First-principles data

With r2SCAN meta-GGA, we obtain for Mg2SiO4 (P-3m1) (under biaxial strain of +2% in the (0001) plane) a lowest Γ-point phonon frequency excluding acoustic modes (imaginary reported as negative) of 160.7 cm^-1, a mean clamped-ion dielectric constant of 2.697, an isotropically averaged refractive index n(λ → ∞) of 1.642 and a birefringence Δn (ne − no) of 0.017. As measured, unstrained Mg2SiO4 (forsterite, Pnma) has a size of the birefringence of 0.035 (at 589 nm, gamma minus alpha). As measured, unstrained Mg2SiO4 (olivine) has a refractive index of 1.651 (at 589 nm, mean index).

Calculations on Ti5Rh4Co (P4/mmm) with DFT-LDA yield a N(E) within ~0.2 eV of EF of 1.275 states/eV per atom.

Calculations on Ag2MgGeO4 (I-4) with MACE-MPA-0 (machine-learned potential) (remark: doubtful: the cell is unstable against strain in DFT) yield a C11 of 90.64 GPa, a C12 of 95.40 GPa, a C13 of 73.36 GPa, a C33 of 94.61 GPa and a C44 of 7.67 GPa.

Calculations on AgSc5S8 (F-43m) with DFT-LDA yield a direction-averaged hole mass mh (harmonic mean) of 0.791 mₑ.

With PET-OMAD-S (machine-learned potential), we obtain for Sc2YN3 (P-3m1) a C44 of 148.0 GPa, a ν (Hill average) of 0.190, a longitudinal sound speed in the polycrystalline material of 8.719 km/s, an aggregate shear-wave velocity VS of 5.395 km/s and a Debye characteristic temperature from elastic data of 770.1 K.

Calculations on Cu2Ag2Zn (I4/mmm) with r2SCAN meta-GGA yield a lowest Γ-point phonon frequency excluding acoustic modes (imaginary reported as negative) of 86.30 cm^-1.

With GGA-PBEsol, we obtain for SrBa2As2 (P-3m1) (+1.5% biaxial strain parallel to (0001), zero out-of-plane strain) a ΔE vs. the undeformed cell of 4.087 meV atom⁻¹ and an average of the two in-plane principal stresses (tension taken as positive) of 1.209 GPa.

Calculations on ordered Mg0.5Cd1.5PbO4 (R-3m) with PET-OMat-S+D3(BJ) (machine-learned potential) yield a polycrystalline shear modulus in the Voigt-Reuss-Hill approximation of 26.87 GPa, an aggregate Young's modulus Y (VRH) of 74.94 GPa, a C11 of 156.4 GPa, a C12 of 106.2 GPa, a C13 of 90.49 GPa and a C33 of 182.0 GPa.